- rhombohedral InGaAl2O6 in #146, (10-10)-plane biaxial strain: -3.6%, cell clamped out of plane: MACE-MPA-0 (machine-learned potential) E_strained − E_unstrained 40.49 meV per atom, half-trace of the in-plane stress tensor (compression negative) -19.50 GPa
- Nb2AsP3 in Cm, -0.75% uniaxial strain along [001]: MACE-MPA-0 (machine-learned potential) E_strained − E_unstrained 0.577 meV per atom, uniaxial normal stress (compression negative) -1.463 GPa
- trigonal Cd3Se2Te in #156, (0001) in-plane biaxial strain of +1%: r²SCAN E_strained − E_unstrained 1.516 meV per atom, half-trace of the in-plane stress tensor (compression negative) 0.781 GPa
- CoNiSi4 in R-3m, -2.4% biaxial strain in the (0001) plane, other dimensions held: PET-MAD-S 1.6 (machine-learned potential) E_strained − E_unstrained 19.38 meV per atom, half-trace of the in-plane stress tensor (compression negative) -10.98 GPa
- titanium(IV) oxide-II, under uniaxial strain of -1% in the [010] direction: PET-MAD-S 1.6 (machine-learned potential) E_strained − E_unstrained 0.707 meV per atom, uniaxial normal stress (compression negative) -2.185 GPa
- monoclinic Mg2Zn5O7 in #8, (001) in-plane biaxial strain of -2.4%: rigid-ion Morse (force field) E_strained − E_unstrained 8.925 meV per atom, half-trace of the in-plane stress tensor (compression negative) -4.922 GPa
- trigonal SrSn2Si2 in #164, under uniaxial strain of +2.25% in the [0001] direction: GGA-PBE E_strained − E_unstrained 1.869 meV per atom, uniaxial normal stress (compression negative) 0.993 GPa
- tetragonal hafnium(IV) oxide, (001) in-plane biaxial strain of +1.5%: rev-vdW-DF2 E_strained − E_unstrained 9.144 meV per atom, half-trace of the in-plane stress tensor (compression negative) 8.787 GPa
- monoclinic CdZn3O4 in #8, (001) in-plane biaxial strain of +2.25%: GGA-PBE E_strained − E_unstrained 6.192 meV per atom, half-trace of the in-plane stress tensor (compression negative) 3.404 GPa
- rock-salt TiN in Fm-3m, +2.4% biaxial strain in the (111) plane, other dimensions held: PET-MAD-S 1.6 (machine-learned potential) E_strained − E_unstrained 18.72 meV per atom, half-trace of the in-plane stress tensor (compression negative) 12.61 GPa
- orthorhombic ZrVMn in #74, under uniaxial strain of +1.5% in the [010] direction: MACE-MPA-0 (machine-learned potential) (remark: doubtful: it relaxed to a cell whose proportions differ from the given one's by over 8%) E_strained − E_unstrained 1.686 meV per atom, uniaxial normal stress (compression negative) 2.379 GPa
- In2Ga2SSe3, 2D sheet, +1.2% in-plane biaxial strain: r²SCAN E_strained − E_unstrained 2.342 meV per atom, average in-plane stress (tensile positive) 1.013 N/m
- tetragonal BaPbTi2O6 in #107, (110) in-plane biaxial strain of +1%: SevenNet-0 (machine-learned potential) E_strained − E_unstrained 0.829 meV per atom, half-trace of the in-plane stress tensor (compression negative) 0.911 GPa
- tetragonal Pb3SnSeTe3 in #123, under uniaxial strain of +0.5% in the [110] direction: PET-OMAD-S (machine-learned potential) E_strained − E_unstrained 0.274 meV per atom, uniaxial normal stress (compression negative) 0.548 GPa
- orthorhombic SnPbZrNbO6 in #44, uniaxial [100] strain of +3%, laterally clamped: SevenNet-l3i5 (machine-learned potential) E_strained − E_unstrained 7.320 meV per atom, uniaxial normal stress (compression negative) 5.232 GPa
- MgCd2O3 in P-3m1, +2% biaxial strain in the (0001) plane: GGA-PBE E_strained − E_unstrained 6.407 meV per atom, half-trace of the in-plane stress tensor (compression negative) 4.240 GPa